We ran PET-OMat-S (machine-learned potential) on the (0 1 0) face of WCo5Pt6 [Cmmm, No. 65] (thickness t = 17.0 Å) and found that its γ_surf is 2.15 J/m^2.
When BaSn2Te3 [P-3m1, No. 164] is calculated with hybrid DFT (HSE06), the calculated band-gap energy is 1.07 eV.